First-principles data

Task: estimate the LAK on r2SCAN geometries result for an H atom (of a hydroxyl; nearest O at 0.971 and 2.45 Å; its O has In at 2.24 Å (which has 6 O), In at 2.37 Å (6 O), In at 2.46 Å (6 O)) at interstitial H (charge +1; as a hydroxyl; nearest metals In at 2.7 Å, Zn at 2.7 Å, In at 2.8 Å, In at 2.9 Å and In at 3.2 Å) in amorphous oxide of In and Zn in the atomic ratio 5:1 (remark: such values missed their lab check, which had only other elements; a learned potential made the glass; includes a lasting rearrangement of the glass).
Answer: ²H quadrupole coupling C_Q (eQV_zz/h) 0.292 MHz and quadrupolar asymmetry 0.02

Task: estimate the r2SCAN result for an H atom (neighbours Ga at 1.70 Å (which has 4 O), Zn at 1.84 Å (3 O); nearest O at 2.56 and 2.72 Å) at an O vacancy holding one H (charge +1; as H on metal; the missing O was bonded to 1 In, 1 Ga and 1 Zn; nearest metals Ga at 2.1 Å, Zn at 2.1 Å, In at 2.7 Å, Ga at 2.7 Å and Zn at 3.1 Å) in non-crystalline In–Ga–Zn oxide with [In]:[Ga]:[Zn] = 1:4:1 (remark: such values missed their lab check, which had only other elements; a learned potential made the glass).
Answer: ²H quadrupole coupling C_Q (eQV_zz/h) 0.067 MHz and quadrupolar asymmetry 0.07

Q: What does HSE06 on r2SCAN geometries give for an H atom (neighbours Ga at 1.56 Å (which has 3 O); nearest O at 2.79 and 2.82 Å) at an O vacancy holding one H (charge +1; as H on metal; the missing O was bonded to 3 Ga; nearest metals Ga at 1.9 Å, Ga at 2.2 Å, Ga at 2.2 Å, Ga at 3.2 Å and Ga at 3.4 Å) in amorphous Ga2O3 (remark: such values missed their lab check, which had only other elements; a learned potential made the glass)?
A: The ²H quadrupole coupling C_Q (eQV_zz/h) is 0.079 MHz and the quadrupolar asymmetry is 0.09.

Task: estimate the HSE06 on r2SCAN geometries result for an H atom (of a hydroxyl; nearest O at 1.005 and 1.62 Å; its O has Zn at 2.04 Å (which has 4 O), In at 2.15 Å (5 O), In at 2.28 Å (4 O)) at interstitial H (charge -1; as a hydroxyl; nearest metals In at 2.4 Å, In at 2.6 Å, Zn at 2.6 Å, Zn at 2.8 Å and Ga at 2.9 Å) in a-InGaZnO₄ (cooling rate 270 K/ps) (remark: such values missed their lab check, which had only other elements; a learned potential made the glass; it may ionize in a larger cell; metals trap two of the electrons, and in HSE06 such forms are almost never as stable as charge +1; includes a lasting rearrangement of the glass).
Answer: ²H quadrupole coupling C_Q (eQV_zz/h) 0.183 MHz and quadrupolar asymmetry 0.08

Task: estimate the r2SCAN result for an H atom (neighbours Ga at 1.57 Å (which has 4 O); nearest O at 2.42 and 2.69 Å; H at 2.04 Å) at an O vacancy holding two H (charge 0; as two H on metals; the missing O was bonded to 1 In and 2 Ga; nearest metals Ga at 2.0 Å, Ga at 2.2 Å, In at 2.3 Å, Ga at 2.8 Å and Ga at 3.5 Å) in amorphous oxide of In and Ga in the atomic ratio 1:2 (remark: such values missed their lab check, which had only other elements; a learned potential made the glass).
Answer: ²H quadrupole coupling C_Q (eQV_zz/h) 0.072 MHz and quadrupolar asymmetry 0.07

Task: estimate the LAK on r2SCAN geometries result for an H atom (neighbours Ga at 1.58 Å (which has 3 O), Ga at 1.79 Å (3 O); nearest O at 2.39 and 2.62 Å; H at 2.17 Å) at an O vacancy holding two H (charge 0; as two H on metals; the missing O was bonded to 2 In and 2 Ga; nearest metals Ga at 1.6 Å, Ga at 1.9 Å, In at 2.9 Å, In at 3.4 Å and In at 3.5 Å) in amorphous In-Ga-Zn oxide (In:Ga:Zn = 3:2:1) (remark: such values missed their lab check, which had only other elements; a learned potential made the glass; includes a lasting rearrangement of the glass).
Answer: ²H quadrupole coupling C_Q (eQV_zz/h) 0.111 MHz and quadrupolar asymmetry 0.11

Task: estimate the r2SCAN result for an H atom (of a hydroxyl; nearest O at 0.970 and 2.44 Å; its O has In at 2.24 Å (which has 6 O), In at 2.25 Å (5 O), Zn at 2.27 Å (5 O)) at interstitial H (charge +1; as a hydroxyl; nearest metals In at 2.6 Å, In at 2.6 Å, Zn at 2.7 Å, Zn at 2.7 Å and In at 3.0 Å) in non-crystalline In–Ga–Zn oxide with [In]:[Ga]:[Zn] = 5:1:6 (remark: such values missed their lab check, which had only other elements; a learned potential made the glass).
Answer: ²H quadrupole coupling C_Q (eQV_zz/h) 0.290 MHz and quadrupolar asymmetry 0.05

Task: estimate the r2SCAN result for an H atom (of a hydroxyl; nearest O at 0.967 and 2.26 Å; its O has In at 2.28 Å (which has 7 O), In at 2.35 Å (6 O), In at 2.58 Å (4 O)) at interstitial H (charge -1; as a hydroxyl; nearest metals In at 2.6 Å, In at 2.7 Å, In at 2.7 Å, In at 2.9 Å and In at 2.9 Å) in glassy In₂O₃ (remark: such values missed their lab check, which had only other elements; a learned potential made the glass; metals trap two of the electrons, and in HSE06 such forms are almost never as stable as charge +1; includes a lasting rearrangement of the glass).
Answer: ²H quadrupole coupling C_Q (eQV_zz/h) 0.300 MHz and quadrupolar asymmetry 0.03

Q: What does LAK on r2SCAN geometries give for an H atom (neighbours Zn at 1.62 Å (which has 3 O), Zn at 1.93 Å (4 O), In at 2.22 Å (5 O); nearest O at 2.37 and 2.77 Å) at interstitial H (charge -1; as H on metal; nearest metals Zn at 1.6 Å, Zn at 1.9 Å, In at 2.2 Å, Zn at 3.0 Å and Zn at 3.1 Å) in amorphous oxide of In and Zn in the atomic ratio 1:3 (remark: such values missed their lab check, which had only other elements; a learned potential made the glass; usually not the lowest form at this charge)?
A: The ²H quadrupole coupling C_Q (eQV_zz/h) is 0.060 MHz and the quadrupolar asymmetry is 0.45.

Q: What does HSE06 on r2SCAN geometries give for an H atom (neighbours Ga at 1.54 Å (which has 3 O); nearest O at 2.80 and 2.87 Å) at interstitial H (charge -1; as H on metal; nearest metals Ga at 1.5 Å, Ga at 3.3 Å, Zn at 3.3 Å, Ga at 3.3 Å and Ga at 3.4 Å) in amorphous oxide of Ga and Zn in the atomic ratio 2:1 (remark: such values missed their lab check, which had only other elements; a learned potential made the glass; usually not the lowest form at this charge; includes a lasting rearrangement of the glass)?
A: The ²H quadrupole coupling C_Q (eQV_zz/h) is 0.079 MHz and the quadrupolar asymmetry is 0.03.

Q: What does LAK on r2SCAN geometries give for an H atom (neighbours In at 1.80 Å (which has 4 O), In at 1.87 Å (5 O); nearest O at 2.81 and 2.88 Å) at an O vacancy holding one H (charge +1; as H on metal; the missing O was bonded to 3 In; nearest metals In at 1.7 Å, In at 2.0 Å, In at 3.3 Å, Zn at 3.5 Å and In at 3.6 Å) in amorphous oxide of In and Zn in the atomic ratio 2:1 (remark: such values missed their lab check, which had only other elements; a learned potential made the glass; includes a lasting rearrangement of the glass)?
A: The ²H quadrupole coupling C_Q (eQV_zz/h) is 0.086 MHz and the quadrupolar asymmetry is 0.11.

Task: estimate the HSE06 on r2SCAN geometries result for an H atom (of a hydroxyl; nearest O at 0.974 and 2.08 Å; its O has In at 2.17 Å (which has 6 O), In at 2.20 Å (6 O), In at 2.27 Å (6 O)) at an O vacancy holding two H (charge +2; as one H on metal and a hydroxyl; the missing O was bonded to 1 In and 2 Ga; nearest metals Ga at 2.0 Å, Ga at 2.1 Å, In at 2.4 Å, In at 3.0 Å and Ga at 3.7 Å) in amorphous oxide of In and Ga in the atomic ratio 2:1 (remark: such values missed their lab check, which had only other elements; a learned potential made the glass).
Answer: ²H quadrupole coupling C_Q (eQV_zz/h) 0.273 MHz and quadrupolar asymmetry 0.01

Q: What does HSE06 on r2SCAN geometries give for an H atom (neighbours In at 1.79 Å (which has 4 O), Zn at 1.88 Å (3 O); nearest O at 2.38 and 2.39 Å) at an O vacancy holding one H (charge -1; as H on metal; the missing O was bonded to 1 In, 2 Ga and 1 Zn; nearest metals Ga at 1.6 Å, Ga at 1.6 Å, Zn at 2.1 Å, In at 2.1 Å and In at 3.7 Å) in non-crystalline In–Ga–Zn oxide with [In]:[Ga]:[Zn] = 2:1:1 (remark: such values missed their lab check, which had only other elements; a learned potential made the glass; it may ionize in a larger cell; metals trap two of the electrons, and in HSE06 such forms are almost never as stable as charge +1)?
A: The ²H quadrupole coupling C_Q (eQV_zz/h) is 0.071 MHz and the quadrupolar asymmetry is 0.09.

Task: estimate the r2SCAN result for an H atom (neighbours Zn at 1.57 Å (which has 3 O), Ga at 1.84 Å (4 O); nearest O at 2.32 and 2.50 Å) at an O vacancy holding one H (charge -1; as H on metal; the missing O was bonded to 1 Ga and 3 Zn; nearest metals Zn at 1.7 Å, Ga at 1.7 Å, Zn at 1.8 Å, Zn at 2.1 Å and Zn at 3.7 Å) in amorphous Ga-Zn oxide (Ga:Zn = 1:1) (remark: such values missed their lab check, which had only other elements; a learned potential made the glass; it may ionize in a larger cell; metals trap two of the electrons).
Answer: ²H quadrupole coupling C_Q (eQV_zz/h) 0.067 MHz and quadrupolar asymmetry 0.30

Q: What does r2SCAN give for an H atom (neighbours Zn at 1.59 Å (which has 3 O), Zn at 1.78 Å (3 O); nearest O at 2.58 and 2.63 Å) at an O vacancy with one H 2.2 Å away (charge -1; as H on metal; the missing O was bonded to 2 In and 1 Zn; the metals nearest to the vacant site are In at 1.6 Å, In at 1.8 Å, Zn at 2.3 Å, In at 3.2 Å and In at 3.3 Å) in amorphous oxide of In and Zn in the atomic ratio 1:1 (remark: such values missed their lab check, which had only other elements; a learned potential made the glass; the structure isn't a minimum in HSE06; it may ionize in a larger cell; metals trap two of the electrons, and in HSE06 such forms are almost never as stable as charge +1)?
A: The ²H quadrupole coupling C_Q (eQV_zz/h) is 0.053 MHz and the quadrupolar asymmetry is 0.59.

Task: estimate the r2SCAN result for an H atom (of a hydroxyl; nearest O at 1.011 and 1.58 Å; its O has Zn at 2.03 Å (which has 4 O), In at 2.24 Å (6 O), In at 2.26 Å (5 O)) at interstitial H (charge +1; as a hydroxyl; nearest metals Zn at 2.3 Å, Zn at 2.4 Å, In at 2.5 Å, In at 2.7 Å and Zn at 2.9 Å) in amorphous oxide of In and Zn in the atomic ratio 1:5 (remark: such values missed their lab check, which had only other elements; a learned potential made the glass).
Answer: ²H quadrupole coupling C_Q (eQV_zz/h) 0.166 MHz and quadrupolar asymmetry 0.06

Task: estimate the r2SCAN result for an H atom (neighbours Ga at 1.70 Å (which has 3 O), Ga at 1.74 Å (3 O); nearest O at 2.65 and 2.74 Å) at an O vacancy holding one H (charge +1; as H on metal; the missing O was bonded to 2 Ga and 1 Zn; nearest metals Ga at 2.0 Å, Ga at 2.0 Å, Zn at 2.6 Å, Ga at 3.1 Å and Ga at 3.3 Å) in amorphous Ga-Zn oxide (Ga:Zn = 5:1) (remark: such values missed their lab check, which had only other elements; a learned potential made the glass).
Answer: ²H quadrupole coupling C_Q (eQV_zz/h) 0.061 MHz and quadrupolar asymmetry 0.46

Q: What does LAK on r2SCAN geometries give for an H atom (neighbours Zn at 1.70 Å (which has 3 O), In at 1.89 Å (5 O); nearest O at 2.48 and 2.53 Å) at interstitial H (charge -1; as H on metal; nearest metals Zn at 1.7 Å, In at 1.9 Å, Zn at 2.5 Å, Ga at 2.9 Å and In at 3.2 Å) in non-crystalline In–Ga–Zn oxide with [In]:[Ga]:[Zn] = 5:1:3 (remark: such values missed their lab check, which had only other elements; a learned potential made the glass; usually not the lowest form at this charge)?
A: The ²H quadrupole coupling C_Q (eQV_zz/h) is 0.043 MHz and the quadrupolar asymmetry is 0.58.

Q: What does r2SCAN give for an H atom (neighbours Ga at 1.65 Å (which has 3 O), Zn at 1.96 Å (3 O); nearest O at 2.80 and 2.90 Å) at an O vacancy holding two H (charge +2; as one H on metal and a hydroxyl; the missing O was bonded to 1 Ga and 2 Zn; nearest metals Ga at 1.9 Å, Zn at 2.0 Å, Zn at 2.5 Å, Ga at 3.3 Å and Zn at 3.4 Å) in non-crystalline In–Ga–Zn oxide with [In]:[Ga]:[Zn] = 1:1:2 (remark: such values missed their lab check, which had only other elements; a learned potential made the glass)?
A: The ²H quadrupole coupling C_Q (eQV_zz/h) is 0.061 MHz and the quadrupolar asymmetry is 0.15.

Q: What does LAK on r2SCAN geometries give for an H atom (of a hydroxyl; nearest O at 1.043 and 1.41 Å; its O has Ga at 1.83 Å (which has 4 O), In at 2.15 Å (6 O)) at interstitial H (charge -1; as a hydroxyl; nearest metals Ga at 2.4 Å, Ga at 2.5 Å, In at 2.6 Å, Ga at 2.8 Å and In at 3.2 Å) in non-crystalline In–Ga–Zn oxide with [In]:[Ga]:[Zn] = 2:3:1 (remark: such values missed their lab check, which had only other elements; a learned potential made the glass; the structure isn't a minimum in HSE06; metals trap two of the electrons, and in HSE06 such forms are almost never as stable as charge +1)?
A: The ²H quadrupole coupling C_Q (eQV_zz/h) is 0.110 MHz and the quadrupolar asymmetry is 0.27.

Task: estimate the LAK on r2SCAN geometries result for an H atom (of a hydroxyl; nearest O at 0.969 and 2.31 Å; its O has Zn at 2.08 Å (which has 4 O), Zn at 2.21 Å (3 O), Zn at 2.24 Å (5 O)) at interstitial H (charge -1; as a hydroxyl; nearest metals Zn at 2.3 Å, Zn at 2.4 Å, Zn at 2.6 Å, Zn at 2.7 Å and Ga at 3.0 Å) in amorphous oxide of Ga and Zn in the atomic ratio 1:2 (remark: such values missed their lab check, which had only other elements; a learned potential made the glass; metals trap two of the electrons, and in HSE06 such forms are almost never as stable as charge +1; includes a lasting rearrangement of the glass).
Answer: ²H quadrupole coupling C_Q (eQV_zz/h) 0.298 MHz and quadrupolar asymmetry 0.04

Q: What does LAK on r2SCAN geometries give for an H atom (of a hydroxyl; nearest O at 0.979 and 2.12 Å; its O has Ga at 2.15 Å (which has 5 O), In at 2.16 Å (5 O), In at 2.35 Å (6 O)) at interstitial H (charge +1; as a hydroxyl; nearest metals Ga at 2.5 Å, In at 2.6 Å, In at 2.9 Å, Ga at 3.1 Å and Ga at 3.2 Å) in amorphous oxide of In and Ga in the atomic ratio 1:1 (remark: such values missed their lab check, which had only other elements; a learned potential made the glass)?
A: The ²H quadrupole coupling C_Q (eQV_zz/h) is 0.257 MHz and the quadrupolar asymmetry is 0.07.

Q: What does HSE06 on r2SCAN geometries give for an H atom (neighbours Zn at 1.68 Å (which has 3 O), Zn at 1.72 Å (4 O); nearest O at 2.66 and 2.70 Å) at interstitial H (charge -1; as H on metal; nearest metals Zn at 1.7 Å, Zn at 1.7 Å, Zn at 3.1 Å, Zn at 3.1 Å and Zn at 3.3 Å) in non-crystalline In–Ga–Zn oxide with [In]:[Ga]:[Zn] = 1:3:6 (remark: such values missed their lab check, which had only other elements; a learned potential made the glass; usually not the lowest form at this charge; the sign means little, as η is near 1)?
A: The ²H quadrupole coupling C_Q (eQV_zz/h) is 0.041 MHz and the quadrupolar asymmetry is 0.99.

Task: estimate the LAK on r2SCAN geometries result for an H atom (neighbours In at 1.82 Å (which has 4 O), Zn at 1.98 Å (5 O); nearest O at 2.65 and 2.67 Å) at interstitial H (charge -1; as H on metal; nearest metals In at 1.8 Å, Zn at 2.0 Å, Ga at 2.7 Å, In at 2.8 Å and Zn at 2.9 Å) in non-crystalline In–Ga–Zn oxide with [In]:[Ga]:[Zn] = 3:1:2 (remark: such values missed their lab check, which had only other elements; a learned potential made the glass; usually not the lowest form at this charge; includes a lasting rearrangement of the glass).
Answer: ²H quadrupole coupling C_Q (eQV_zz/h) 0.042 MHz and quadrupolar asymmetry 0.32